Relaxed structures from a DFT study of a Si dangling bond (backed by one Ge, one O and one Si) near the interface of HfO2/SiO2 on Si0.75Ge0.25(001) strained to Si

They can include metastable forms and reference structures, such as a clean host or a free molecule. Learned potentials proposed many of the starting structures, and made any amorphous part.

A reaction's end (FGe22H3Hf33O130Si100), relaxed in r2SCAN:
289
Lattice="10.8885 0 0 0 10.8885 0 1.0626 -0.3853 38.1647" pbc="T T T"
O 2.851 2.765 0.074
O 8.322 8.132 0.124
Si 4.056 3.863 0.218
Si 9.484 9.271 0.197
Si 1.603 1.748 0.324
Si 2.011 7.057 0.288
Si 4.082 9.385 0.264
Si 7.214 6.979 0.398
Si 7.512 1.8 0.48
Si 9.154 3.567 0.474
Ge 2.839 0.053 1.525
Si 0.258 8.138 1.486
Si 8.524 0.051 1.629
Si 5.688 2.774 1.597
Si 3.081 5.507 1.632
Ge 5.598 8.182 1.621
Ge 8.316 5.385 1.72
Ge 0.076 2.753 1.758
Si 4.306 1.371 2.919
Si 9.825 6.784 2.941
Ge 1.568 4.21 2.985
Si 1.533 9.519 2.955
Ge 7.03 9.613 2.959
Si 6.929 4.088 3.121
Si 4.348 6.806 3.1
Si 9.777 1.291 3.166
Ge 2.945 2.732 4.336
Ge 8.422 8.154 4.321
Si 5.622 0.042 4.359
Si 8.355 2.711 4.416
Si 0.212 5.505 4.42
Si 2.922 8.198 4.356
Si 5.666 5.47 4.499
Si 0.272 10.839 4.453
Si 6.982 1.368 5.74
Si 1.576 6.851 5.74
Si 1.604 1.364 5.78
Si 4.27 4.1 5.762
Si 9.747 4.092 5.764
Si 7.069 6.825 5.796
Si 4.297 9.547 5.751
Si 9.752 9.512 5.752
Si 2.976 0.043 7.149
Ge 8.365 -0.006 7.11
Si 0.224 2.723 7.134
Ge 5.617 2.718 7.132
Ge 2.919 5.475 7.137
Si 5.688 8.193 7.125
Si 8.424 5.467 7.157
Ge 11.078 8.145 7.153
Si 9.747 1.356 8.493
Si 1.558 4.092 8.521
Ge 7.007 4.119 8.527
Si 4.358 6.812 8.49
Si 7.019 9.532 8.54
Ge 1.574 9.57 8.52
Si 4.3 1.37 8.574
Si 9.737 6.794 8.585
Si 5.702 0.025 9.915
Si 11.034 -0.002 9.898
Ge 8.367 2.679 9.913
Si 2.953 2.787 9.892
Si 11.119 5.435 9.919
Si 5.64 5.473 9.931
Ge 3.021 8.181 9.875
Si 8.364 8.179 9.924
Si 1.543 1.396 11.12
Si 9.709 4.093 11.239
Si 1.662 6.79 11.224
Si 4.322 4.11 11.346
Si 6.98 6.846 11.282
Si 9.694 9.526 11.342
Si 4.374 9.566 11.266
Si 7.014 1.329 11.383
Ge 2.941 0.096 12.486
Ge 11.063 2.678 12.537
Si 11.195 8.15 12.541
Ge 8.325 5.454 12.648
Si 5.67 2.724 12.742
Si 2.992 5.524 12.697
Si 8.339 -0.03 12.812
Ge 5.656 8.194 12.753
Si 10.176 6.441 13.742
Ge 1.49 4.162 13.896
Si 1.628 9.575 13.85
Si 9.759 1.34 14.048
Si 4.228 1.379 14.039
Si 7.002 4.084 14.139
Si 4.23 6.914 14.202
Ge 6.888 9.63 14.36
F 9.365 7.979 14.943
Si 2.581 2.552 15.197
Si 0.52 0.183 15.26
Si 8.723 2.979 15.335
Si 5.883 5.76 15.412
Si 3.203 8.767 15.37
Si 4.926 10.495 15.41
Si 11.015 5.276 15.532
O 1.552 1.377 15.704
O 7.19 6.719 15.741
O 9.811 4.1 15.819
Si 8.007 8.097 15.869
O 3.025 3.322 16.559
O 8.154 2.199 16.661
O 11.13 10.266 16.67
H 5.217 0.029 16.811
O 2.394 8.651 16.828
O 5.224 5.456 16.874
O 8.642 8.148 17.359
Si 1.197 9.39 17.666
Si 2.569 3.423 18.107
O 6.45 3.521 18.087
Si 7.853 2.71 18.167
O 9.965 5.952 18.209
O 1.045 4.02 18.257
Si 5.328 4.668 18.276
O 11.102 8.319 18.384
Si 9.694 7.532 18.455
O 2.661 1.948 18.746
O 9.207 3.486 18.659
O 3.817 4.27 18.747
Si 10.471 4.522 18.825
O 1.901 10.307 18.803
O 7.481 1.475 19.12
O 5.957 5.583 19.46
Si 2.036 0.789 19.665
O 8.967 7.73 19.908
O 11.427 1.31 20.048
O 6.677 10.057 20.162
Si 7.533 0.541 20.425
O 10.696 4.754 20.4
O 9.125 0.25 20.645
O 2.904 0.577 21.009
Si 6.38 5.189 20.978
Si 10.39 1.041 21.233
O 7.822 4.53 21.259
Si 9.171 7.995 21.488
Hf 5.992 8.79 21.491
O 5.265 4.162 21.593
O 6.383 6.657 21.692
O 7.052 1.219 21.803
O 3.225 5.755 21.831
O 10.329 8.975 21.827
Hf 9.702 4.463 22.013
O 4.141 8.218 22.049
O 10.022 2.419 22.083
O 2.835 3.136 22.314
Si 3.868 4.363 22.349
O 9.318 6.58 22.322
O 1.536 7.709 22.317
O 7.826 8.57 22.299
O 11.081 0.297 22.499
Si 2.996 7.184 22.539
O 5.379 10.269 22.742
Hf 3.129 1.033 22.921
O 11.279 4.808 23.322
Hf 0.697 9.243 23.317
Hf 7.553 6.622 23.539
O 2.592 9.959 23.45
Hf 6.565 0.84 23.694
O 4.879 1.938 23.742
O 1.596 1.812 23.912
O 3.823 4.588 24.01
O 6.447 4.984 23.991
Hf 10.432 1.538 24.129
O 8.842 4.846 24.143
O 8.4 1.962 24.177
O 3.325 7.2 24.215
O 5.854 7.597 24.231
Hf 1.835 3.824 24.347
Hf 4.426 9.191 24.305
O 11.452 7.825 24.837
Hf 10.413 6.03 24.902
O 10.633 10.597 24.9
O 8.715 7.445 24.976
O 6.216 10.134 25.052
O 3.712 0.313 25.242
Hf 7.486 3.587 25.185
Hf 5.016 5.901 25.158
O 10.99 3.06 25.429
O 1.362 5.472 25.638
O 6.561 1.657 25.705
Hf 4.521 2.178 25.882
O 2.705 3.006 26.073
O 5.568 3.992 26.105
Hf 2.141 7.305 26.184
O 3.702 8.757 26.205
O 6.688 6.251 26.489
O 3.74 6.006 26.679
O 8.595 9.759 26.692
O 9.782 5.984 26.782
Hf 6.811 -0.258 26.918
O 1.448 0.763 27.019
Hf 8.284 7.573 26.963
O 1.268 9.107 27.042
Hf 10.512 10.409 26.959
O 7.982 3.739 27.075
Hf 3.01 10.459 27.082
O 9.915 1.44 27.198
Hf 0.929 2.702 27.328
O 4.679 0.885 27.525
O 6.483 8.803 27.72
Hf 6.497 4.899 28.061
O 1.933 6.891 28.243
O 9.957 7.931 28.197
O 7.255 1.118 28.352
O 10.378 3.897 28.368
Hf 8.866 2.479 28.544
O 2.227 3.779 28.489
O 4.89 3.661 28.633
Hf 3.368 5.458 28.665
O 8.01 6.154 28.718
Hf 9.944 5.837 28.919
O 5.212 6.377 29.012
O 2.758 9.704 29.042
O 10.608 10.322 29.039
Hf 0.82 8.496 29.147
Hf 5.586 1.867 29.365
O 0.913 1.852 29.513
O 7.287 3.451 29.567
Hf 5.755 8.314 29.552
O 5.401 10.468 29.823
O 3.719 1.49 30.061
O 11.058 6.917 30.282
O 9.265 1.864 30.439
Hf 2.347 2.952 30.365
O 2.894 5.096 30.549
O 7.373 8.186 30.527
Hf 3.601 10.347 30.688
Hf 10.888 0.474 30.751
O 9.525 4.65 30.897
O 4.394 8.453 31.053
O 0.898 9.344 31.054
O 5.839 2.486 31.399
Hf 7.915 3.225 31.558
O 1.935 0.837 31.764
O 1.041 3.668 31.815
Si 10.562 4.484 32.115
Si 7.697 8.386 32.097
O 3.487 3.36 32.236
O 7.059 4.913 32.226
Hf 11.149 7.848 32.304
O 9.867 0.077 32.44
O 2.378 7.193 32.421
O 9.157 7.824 32.367
O 7.448 9.934 32.466
Hf 2.498 5.164 32.622
Si 4.82 2.581 32.673
O 7.789 1.687 32.791
O 11.219 5.792 32.787
O 6.484 7.573 32.912
O 3.199 9.817 32.862
O 4.251 1.095 33.041
Si 8.392 0.227 33.08
O 4.71 5.923 33.1
Hf 4.04 7.931 33.121
Si 2.737 0.456 33.151
O 9.737 3.565 33.211
Si 6.36 5.92 33.243
O 5.433 3.301 34.002
O 11.19 8.706 34.091
O 1.913 0.762 34.468
O 2.423 5.168 34.583
O 8.246 0.04 34.703
O 7.174 5.82 34.654
Si 9.963 3.414 34.872
O 3.401 7.584 34.977
O 11.493 2.867 35.203
O 8.773 2.485 35.413
O 9.626 4.894 35.413
O 9.249 7.452 35.393
O 3.476 2.53 35.477
Si 5.103 2.782 35.529
Si 10.748 8.121 35.52
Si 1.944 1.949 35.582
Si 8.479 6.043 35.609
Si 2.425 6.422 35.601
Si 7.79 1.217 35.711
O 6.178 1.545 35.667
O 11.807 6.954 35.885
O 5.442 3.782 36.774
O 10.81 9.201 36.764
O 1.852 1.262 37.046
O 2.839 5.845 37.067
O 7.866 5.969 37.111
O 8.117 0.749 37.212
H 5.799 9.571 37.222
H 10.719 3.619 37.323
O 4.034 7.899 37.954

A reaction's end (FGe22H3Hf33O130Si100), relaxed in r2SCAN:
289
Lattice="10.8885 0 0 0 10.8885 0 1.0626 -0.3853 38.1647" pbc="T T T"
O 2.833 2.789 0.075
O 8.301 8.156 0.12
Si 4.042 3.884 0.217
Si 9.469 9.29 0.193
Si 1.588 1.769 0.325
Si 1.992 7.08 0.286
Si 4.059 9.411 0.264
Si 7.198 6.999 0.395
Si 7.497 1.822 0.48
Si 9.134 3.593 0.474
Ge 2.822 0.077 1.532
Si 0.237 8.159 1.49
Si 8.51 0.073 1.626
Si 5.671 2.795 1.599
Si 3.065 5.532 1.628
Ge 5.578 8.203 1.615
Ge 8.296 5.41 1.725
Ge 0.057 2.78 1.754
Si 4.287 1.398 2.926
Si 9.8 6.813 2.95
Ge 1.544 4.244 2.979
Si 1.511 9.545 2.959
Ge 7.009 9.638 2.953
Si 6.906 4.113 3.125
Si 4.326 6.832 3.099
Si 9.757 1.319 3.165
Ge 2.92 2.769 4.329
Ge 8.392 8.185 4.328
Si 5.607 0.064 4.362
Si 8.335 2.736 4.418
Si 0.19 5.535 4.425
Si 2.902 8.224 4.359
Si 0.25 -0.019 4.456
Si 5.64 5.497 4.5
Si 6.968 1.388 5.746
Si 1.554 6.881 5.746
Si 1.578 1.41 5.775
Si 4.243 4.128 5.765
Si 9.719 4.124 5.769
Si 7.031 6.858 5.802
Si 9.729 9.544 5.755
Si 4.276 9.574 5.755
Ge 8.351 0.022 7.128
Si 2.959 0.092 7.129
Ge 5.594 2.74 7.125
Si 11.086 2.761 7.144
Ge 2.892 5.501 7.144
Si 5.651 8.216 7.149
Si 8.389 5.501 7.156
Ge 11.055 8.181 7.157
Si 9.732 1.394 8.515
Si 1.527 4.132 8.539
Ge 6.969 4.148 8.521
Si 4.307 6.836 8.521
Ge 1.55 9.642 8.495
Si 4.281 1.397 8.574
Si 9.703 6.828 8.58
Si 7 9.555 8.551
Si 11.038 0.045 9.92
Si 5.682 0.051 9.918
Ge 8.332 2.721 9.912
Si 2.933 2.816 9.89
Si 5.6 5.477 9.946
Si 11.072 5.48 9.929
Si 8.346 8.204 9.94
Ge 2.959 8.253 9.865
Si 1.565 1.431 11.162
Si 1.539 6.93 11.216
Si 9.669 4.126 11.253
Si 6.971 6.829 11.274
Si 4.369 9.568 11.261
Si 9.685 9.576 11.346
Si 6.989 1.368 11.38
Si 4.262 4.123 11.372
Ge 2.964 0.092 12.514
Ge 11.032 2.687 12.555
Si 2.922 5.666 12.588
Ge 8.327 5.487 12.685
Ge 5.666 8.181 12.728
Si 11.073 8.202 12.671
Si 8.327 0 12.786
Si 5.646 2.727 12.772
Ge 1.079 4.617 13.623
Si 1.65 9.587 13.878
Si 4.443 1.139 14.076
Si 9.746 1.341 14.071
Si 9.825 6.768 14.074
Si 6.983 4.093 14.15
Si 4.211 6.897 14.166
F 2.782 3.452 14.328
Ge 7.102 9.449 14.315
Si 0.547 0.194 15.27
Si 8.702 2.985 15.348
Si 2.932 2.238 15.395
Si 5.828 5.734 15.431
Si 3.26 8.737 15.357
Si 5.152 10.268 15.423
O 1.536 1.471 15.609
Si 10.964 5.304 15.577
Si 8.303 7.752 15.586
O 9.769 4.124 15.845
O 7.057 6.728 15.854
O 8.155 2.187 16.673
O 3.181 3.102 16.714
O 11.249 10.312 16.714
H 5.366 -0.116 16.811
O 2.479 8.643 16.829
O 5.115 5.386 16.863
O 8.919 7.998 17.099
Si 1.29 9.372 17.682
O 6.488 3.554 18.083
Si 7.867 2.706 18.178
Si 2.634 3.331 18.222
O 10.095 5.88 18.216
O 1.103 3.914 18.262
Si 5.326 4.66 18.285
Si 9.809 7.472 18.358
O 11.212 8.276 18.373
O 9.249 3.437 18.671
O 3.842 4.242 18.832
Si 10.538 4.441 18.842
O 1.994 10.253 18.845
O 2.731 1.893 18.921
O 7.452 1.488 19.135
O 5.96 5.594 19.451
Si 2.066 0.701 19.761
O 9.011 7.72 19.782
O 11.441 1.209 20.082
O 6.641 10.063 20.151
Si 7.511 0.535 20.425
O 10.764 4.669 20.414
O 9.101 0.227 20.626
Si 6.39 5.178 20.963
O 2.897 0.469 21.117
Si 10.367 0.994 21.244
O 7.834 4.516 21.23
Si 9.201 7.968 21.378
Hf 5.995 8.783 21.482
O 5.287 4.142 21.589
O 6.383 6.644 21.681
O 10.38 8.921 21.737
O 7.051 1.203 21.815
O 3.248 5.725 21.834
Hf 9.714 4.434 22.002
O 10.019 2.387 22.079
O 4.146 8.203 22.057
O 9.32 6.556 22.233
O 7.862 8.554 22.207
O 2.866 3.1 22.339
O 1.548 7.664 22.326
Si 3.895 4.333 22.357
O 11.008 0.244 22.531
Si 3.013 7.153 22.541
O 5.388 10.254 22.752
Hf 3.148 0.997 23.005
O 11.292 4.789 23.315
Hf 0.685 9.2 23.298
Hf 7.586 6.615 23.493
O 2.573 9.911 23.495
Hf 6.575 0.828 23.709
O 4.91 1.944 23.766
O 1.575 1.789 23.905
O 3.843 4.572 24.015
O 6.472 4.987 23.981
Hf 10.424 1.51 24.143
O 8.86 4.84 24.113
O 8.4 1.958 24.175
O 3.349 7.174 24.217
O 5.884 7.593 24.206
Hf 1.845 3.804 24.339
Hf 4.44 9.159 24.295
O 11.458 7.797 24.832
Hf 10.43 6.001 24.905
O 10.627 10.57 24.913
O 8.731 7.427 24.951
Hf 5.04 5.899 25.146
O 6.212 10.125 25.065
O 3.709 0.327 25.218
Hf 7.501 3.585 25.177
O 10.994 3.058 25.428
O 1.382 5.454 25.635
O 6.582 1.647 25.724
Hf 4.546 2.183 25.901
O 2.715 2.985 26.064
O 5.589 3.993 26.093
Hf 2.156 7.292 26.175
O 3.715 8.751 26.197
O 6.699 6.249 26.486
O 3.762 6 26.673
O 8.593 9.744 26.691
O 9.785 5.968 26.776
Hf 6.809 -0.269 26.929
Hf 8.294 7.564 26.946
O 1.447 0.752 27.013
O 1.278 9.096 27.032
Hf 10.512 10.391 26.961
O 7.995 3.735 27.069
Hf 3.011 10.451 27.065
O 9.916 1.427 27.192
Hf 0.934 2.692 27.322
O 4.689 0.857 27.518
O 6.485 8.788 27.72
Hf 6.508 4.893 28.054
O 1.944 6.88 28.235
O 9.973 7.925 28.178
O 7.264 1.107 28.362
O 10.386 3.89 28.366
Hf 8.873 2.471 28.54
O 2.238 3.766 28.482
O 4.902 3.636 28.604
Hf 3.376 5.446 28.654
O 8.019 6.153 28.711
Hf 9.951 5.832 28.914
O 5.222 6.359 29.014
O 2.765 9.7 29.026
O 10.613 10.311 29.043
Hf 0.832 8.489 29.14
Hf 5.594 1.855 29.369
O 0.918 1.844 29.508
O 7.294 3.448 29.563
Hf 5.758 8.302 29.55
O 5.405 10.461 29.824
O 3.723 1.485 30.057
O 11.064 6.917 30.275
O 9.274 1.863 30.436
Hf 2.349 2.945 30.363
O 2.901 5.088 30.541
O 7.377 8.185 30.525
Hf 10.893 0.47 30.749
Hf 3.599 10.341 30.679
O 9.529 4.651 30.89
O 4.39 8.445 31.044
O 0.918 9.341 31.049
O 5.842 2.489 31.396
Hf 7.922 3.226 31.553
O 1.941 0.839 31.761
O 1.043 3.669 31.81
Si 10.566 4.487 32.109
Si 7.702 8.385 32.094
O 3.489 3.358 32.233
O 7.063 4.913 32.222
Hf 11.155 7.849 32.3
O 9.871 0.074 32.438
O 2.382 7.192 32.416
O 9.162 7.823 32.361
O 7.452 9.932 32.467
Hf 2.502 5.164 32.617
Si 4.823 2.584 32.672
O 7.794 1.686 32.784
O 11.223 5.794 32.78
O 6.487 7.573 32.906
O 3.207 9.82 32.858
O 4.257 1.099 33.045
Si 8.396 0.227 33.079
Si 2.744 0.458 33.149
O 4.711 5.923 33.093
Hf 4.044 7.932 33.115
O 9.737 3.571 33.205
Si 6.361 5.919 33.238
O 5.433 3.31 33.999
O 11.189 8.712 34.084
O 1.916 0.766 34.464
O 2.424 5.175 34.579
O 8.245 0.048 34.702
O 7.173 5.823 34.651
Si 9.961 3.421 34.867
O 3.402 7.589 34.97
O 11.49 2.873 35.198
O 8.769 2.494 35.406
O 9.624 4.902 35.406
O 9.246 7.46 35.386
O 3.473 2.537 35.473
Si 5.1 2.792 35.526
Si 10.744 8.129 35.514
Si 1.941 1.955 35.578
Si 8.477 6.05 35.605
Si 2.422 6.43 35.596
Si 7.787 1.227 35.707
O 6.175 1.555 35.663
O 11.804 6.963 35.876
O 5.435 3.792 36.772
O 10.804 9.209 36.758
O 1.844 1.273 37.043
O 2.832 5.862 37.066
O 7.863 5.98 37.108
O 8.11 0.767 37.211
H 5.774 9.6 37.223
H 10.697 3.645 37.322
O 4.005 7.93 37.952

A reaction's end (FGe22H3Hf33O130Si100), relaxed in HSE06:
289
Lattice="10.8885 0 0 0 10.8885 0 1.0626 -0.3853 38.1647" pbc="T T T"
O 2.853 2.752 0.1
Si 4.055 3.849 0.233
O 8.325 8.126 0.151
Si 9.487 9.26 0.211
Si 1.607 1.735 0.337
Si 2.013 7.057 0.294
Si 4.082 9.382 0.278
Si 7.215 6.976 0.411
Si 7.507 1.791 0.499
Si 9.144 3.552 0.496
Ge 2.84 0.045 1.544
Si 0.26 8.131 1.498
Si 8.524 0.041 1.638
Si 5.686 2.766 1.615
Si 3.08 5.501 1.635
Ge 5.595 8.175 1.633
Ge 8.313 5.377 1.734
Ge 0.073 2.743 1.767
Si 4.307 1.364 2.933
Si 9.829 6.776 2.948
Ge 1.566 4.206 2.987
Si 1.531 9.51 2.968
Ge 7.029 9.607 2.968
Si 6.925 4.081 3.134
Si 4.346 6.794 3.109
Si 9.775 1.28 3.175
Ge 2.942 2.727 4.339
Ge 8.422 8.146 4.324
Si 5.622 0.035 4.367
Si 8.356 2.703 4.419
Si 0.212 5.497 4.426
Si 2.923 8.19 4.361
Si 5.664 5.463 4.508
Si 0.272 10.83 4.462
Si 6.982 1.361 5.742
Si 1.576 6.844 5.741
Si 1.603 1.358 5.784
Si 4.267 4.094 5.766
Si 9.747 4.084 5.766
Si 7.07 6.819 5.799
Si 4.296 9.54 5.755
Si 9.752 9.504 5.755
Si 2.977 0.038 7.147
Ge 8.365 -0.012 7.109
Si 0.223 2.717 7.135
Ge 5.617 2.712 7.132
Ge 2.917 5.47 7.138
Si 5.689 8.187 7.125
Si 8.425 5.46 7.155
Ge 11.078 8.137 7.154
Si 9.748 1.35 8.491
Si 1.556 4.085 8.52
Ge 7.007 4.114 8.525
Si 4.361 6.806 8.488
Si 7.018 9.526 8.538
Ge 1.575 9.565 8.518
Si 4.3 1.363 8.573
Si 9.737 6.786 8.584
Si 5.704 0.02 9.911
Si 11.033 -0.008 9.892
Ge 8.368 2.672 9.908
Si 2.953 2.783 9.886
Si 11.118 5.429 9.916
Si 5.641 5.467 9.926
Ge 3.024 8.177 9.871
Si 8.365 8.173 9.916
Si 1.543 1.391 11.108
Si 9.71 4.088 11.232
Si 1.662 6.785 11.216
Si 4.321 4.106 11.338
Si 6.982 6.841 11.271
Si 9.693 9.52 11.332
Si 4.378 9.562 11.26
Si 7.013 1.325 11.378
Ge 2.945 0.095 12.474
Ge 11.062 2.669 12.525
Si 11.195 8.146 12.528
Ge 8.325 5.448 12.635
Si 5.669 2.722 12.732
Si 2.993 5.523 12.684
Ge 5.66 8.188 12.743
Si 8.34 -0.037 12.798
Si 10.179 6.437 13.732
Si 1.631 9.571 13.833
Ge 1.488 4.159 13.875
Si 9.757 1.332 14.035
Si 4.23 1.378 14.028
Si 6.998 4.085 14.126
Si 4.23 6.912 14.189
Ge 6.893 9.622 14.345
F 9.35 7.933 14.927
Si 0.525 0.18 15.238
Si 2.579 2.552 15.178
Si 8.715 2.972 15.316
Si 3.208 8.766 15.348
Si 5.876 5.756 15.405
Si 4.93 10.488 15.389
Si 11.014 5.262 15.521
O 1.552 1.374 15.669
O 7.17 6.721 15.748
O 9.801 4.093 15.779
Si 8.002 8.087 15.862
O 3.009 3.318 16.545
O 8.151 2.199 16.647
O 11.145 10.268 16.649
H 5.219 0.015 16.791
O 2.407 8.658 16.809
O 5.215 5.445 16.862
O 8.647 8.147 17.346
Si 1.209 9.394 17.645
Si 7.854 2.715 18.149
Si 2.56 3.424 18.09
O 6.451 3.521 18.07
O 1.044 4.033 18.248
O 9.976 5.964 18.202
Si 5.325 4.66 18.263
Si 9.705 7.541 18.44
O 11.112 8.324 18.356
O 9.203 3.501 18.629
O 2.638 1.952 18.73
O 3.815 4.258 18.728
Si 10.469 4.529 18.813
O 1.905 10.308 18.787
O 7.488 1.489 19.115
O 5.948 5.569 19.451
Si 2.027 0.789 19.648
O 8.992 7.749 19.895
O 11.417 1.294 20.04
O 6.669 10.07 20.149
Si 7.527 0.549 20.416
O 10.677 4.745 20.389
O 9.115 0.255 20.644
O 2.898 0.593 20.989
Si 6.367 5.192 20.972
Si 10.383 1.04 21.227
O 7.804 4.538 21.266
Si 9.17 7.996 21.479
Hf 5.985 8.794 21.471
O 5.249 4.177 21.593
O 6.366 6.661 21.677
O 7.042 1.222 21.793
O 3.213 5.772 21.837
O 10.314 8.973 21.859
Hf 9.69 4.465 22.006
O 4.141 8.228 22.044
O 10.019 2.418 22.075
O 2.829 3.157 22.317
O 9.307 6.577 22.305
O 1.541 7.733 22.316
O 7.815 8.559 22.274
Si 3.857 4.382 22.352
O 11.073 0.301 22.495
Si 2.995 7.203 22.541
O 5.399 10.256 22.743
Hf 3.111 1.049 22.9
O 11.257 4.805 23.324
Hf 0.7 9.256 23.324
O 2.6 9.979 23.443
Hf 7.543 6.627 23.525
Hf 6.56 0.846 23.684
O 4.859 1.921 23.732
O 1.586 1.828 23.894
O 3.816 4.602 24.008
O 6.441 4.995 23.999
Hf 10.429 1.551 24.119
O 8.83 4.856 24.134
O 8.393 1.973 24.173
O 3.323 7.219 24.212
O 5.85 7.598 24.234
Hf 1.827 3.836 24.35
Hf 4.428 9.203 24.307
O 11.447 7.835 24.837
Hf 10.402 6.04 24.896
O 10.637 10.619 24.901
O 8.706 7.438 24.968
O 6.214 10.149 25.055
Hf 7.477 3.598 25.189
Hf 5.014 5.906 25.166
O 3.708 0.311 25.262
O 10.992 3.059 25.43
O 1.353 5.485 25.624
O 6.55 1.672 25.685
Hf 4.512 2.174 25.871
O 2.698 3.01 26.064
O 5.56 3.996 26.107
Hf 2.137 7.313 26.185
O 3.693 8.764 26.204
O 6.682 6.255 26.497
O 3.73 6.016 26.679
O 8.601 9.763 26.69
O 9.776 5.994 26.777
Hf 6.819 -0.252 26.917
O 1.451 0.767 27.031
Hf 8.286 7.572 26.961
O 1.268 9.115 27.049
Hf 10.518 10.425 26.96
O 7.968 3.743 27.081
Hf 3.01 10.461 27.095
O 9.921 1.451 27.212
Hf 0.926 2.704 27.331
O 4.679 0.902 27.525
O 6.495 8.817 27.727
Hf 6.496 4.909 28.069
O 1.926 6.893 28.24
O 9.958 7.925 28.199
O 7.25 1.132 28.343
O 10.374 3.905 28.368
Hf 8.861 2.489 28.549
O 2.228 3.777 28.491
O 4.893 3.679 28.65
Hf 3.366 5.461 28.666
O 8.011 6.162 28.716
Hf 9.945 5.847 28.916
O 5.204 6.393 29.011
O 10.61 10.321 29.036
Hf 0.816 8.5 29.149
O 2.759 9.704 29.055
Hf 5.584 1.874 29.365
O 0.91 1.858 29.527
O 7.286 3.453 29.576
Hf 5.76 8.327 29.558
O 5.397 10.473 29.814
O 3.722 1.496 30.067
O 11.055 6.921 30.282
O 9.255 1.858 30.436
Hf 2.347 2.958 30.369
O 2.883 5.093 30.547
O 7.372 8.202 30.54
Hf 3.607 10.357 30.696
Hf 10.883 0.473 30.751
O 9.533 4.632 30.92
O 4.41 8.471 31.066
O 0.88 9.344 31.054
O 5.846 2.48 31.409
Hf 7.918 3.224 31.566
O 1.937 0.828 31.767
O 1.055 3.669 31.83
Si 10.574 4.476 32.133
Si 7.706 8.393 32.106
O 3.501 3.371 32.229
O 7.066 4.908 32.248
Hf 11.152 7.846 32.309
O 9.871 0.086 32.444
O 2.391 7.197 32.425
O 9.163 7.83 32.367
O 7.459 9.937 32.485
Hf 2.507 5.17 32.624
Si 4.821 2.581 32.676
O 7.804 1.69 32.801
O 11.233 5.792 32.782
O 6.5 7.575 32.92
O 3.206 9.823 32.866
O 4.243 1.1 33.038
Si 8.403 0.232 33.091
O 4.727 5.937 33.11
Hf 4.05 7.935 33.128
Si 2.735 0.456 33.155
O 9.765 3.565 33.239
Si 6.375 5.926 33.256
O 5.425 3.29 34.013
O 11.186 8.696 34.1
O 1.915 0.766 34.471
O 2.436 5.183 34.584
O 8.258 0.044 34.712
O 7.186 5.828 34.666
Si 9.979 3.409 34.898
O 3.415 7.592 34.983
O 11.506 2.863 35.238
O 8.793 2.475 35.43
O 9.625 4.884 35.438
O 9.264 7.44 35.411
O 3.483 2.512 35.494
Si 5.108 2.768 35.539
Si 10.758 8.115 35.532
Si 1.952 1.936 35.599
Si 8.486 6.039 35.626
Si 2.441 6.431 35.604
Si 7.802 1.216 35.722
O 6.192 1.543 35.668
O 11.826 6.961 35.892
O 5.443 3.758 36.791
O 10.814 9.187 36.781
O 1.868 1.239 37.056
O 2.85 5.855 37.071
O 7.869 5.973 37.124
O 8.114 0.754 37.227
H 5.799 9.57 37.238
H 10.7 3.599 37.341
O 4.029 7.904 37.971
